Calculated properties

With PET-OMat-S (machine-learned potential), we obtain for hexagonal TiWMo2Co12 (space group P-6m2) a volume per atom of 11.5 Å3/atom.
Calculations on trigonal Hg3Zn5S6Se2 (space group P3m1) (-0.8% biaxial strain in the (0001) plane) with PBEsol yield a volume per atom of 21.9 Å3/atom.
With LDA, we obtain for orthorhombic PtNi (space group Pmmn) a volume per atom of 12.6 Å3/atom.
Calculations on monoclinic Ca2LaGaCu2Se6 (space group Pm) with SevenNet-l3i5 (machine-learned potential) yield a volume per atom of 24.5 Å3/atom.